Computed values

CF4 on the Si(100)-(2×1):H surface, one H on every dimer atom, undissociated, 0.85 molecules/nm² by r2SCAN+rVV10 → smallest interatomic distance between non-bonded adsorbate F and surface Si atoms 3.54 Å, largest C-F bond length change upon adsorption 0.004 Å